A random alloy of In2Si1.5Ge0.5O7 (C2/m) was studied in hybrid DFT (HSE06), where its calculated bandgap equals 4.48 eV.
Within DFT (r2SCAN), a self-trapped electron in In2AlN3 (Cmc21) (remark: no self-trapped carrier was found) is found to have a self-trapping energy E$_{ST}$ of 0.00 eV.